DFT results

According to r2SCAN, intrinsic part, bands filled at 300 K, CdI2-type titanium(IV) telluride has an unconventional spin Hall conductivity (r²SCAN, spin polarisation along the spin flow) of 86 ħ/e S/cm and an intrinsic spin Hall conductivity calculated with r²SCAN of -74 ħ/e S/cm.